First-principles data

Formula  System  Functional  Remark  E_TS − E(gas-phase reactant) [eV]
Co(CH₂CHCH₂)(CO)₃* dissociation into Co(CH₂CHCH)(CO)₃* and H* on Si-terminated CoSi₂(111) with 6.1 preadsorbed I atoms per nm²  1.49 nm² cell  RPBE//rev-vdW-DF2  the barrier may be far too high, as the path may not begin at the reactant's lowest pose; the layer rearranges into a higher form than its reference, and a lower one may exist; the search may have missed a lower arrangement of the layer  3.01
the reaction AlH(CH3)2* → AlH(CH3)* + CH3* on Al/Rh-terminated RhAl(110) precovered with 11.9 F per nm²  1.01 nm² cell  optB88-vdW//rev-vdW-DF2  the same calculation in rev-vdW-DF2 missed its lab check on clean surfaces' barriers; the layer has a lower arrangement that the search missed; the surface itself rearranges; may include a further rebuilding of the surface  -2.79